First-principles data

Crystal & System & Method & Remark & Core-level Zn 2p binding-energy shift (relative to its element's mean in the defect-free film) [eV] \\
\hline
low-density amorphous InGaZnO$_{4}$ (5.53 g/cm³) & Zn atom (neighbours O at 1.90, 1.98 and 2.05 Å; H at 1.63 Å; nearest metal In at 3.26 Å; 1.63 Å from the defect) at an O vacancy holding two H (charge 0; as two H on metals; the missing O was bonded to 1 In, 1 Ga and 1 Zn; nearest metals Zn at 2.6 Å, In at 2.6 Å, Ga at 2.7 Å, Zn at 2.9 Å and Zn at 3.2 Å) & r²SCAN ΔSCF & not checked against measurements; a learned potential made the glass & -0.10 \\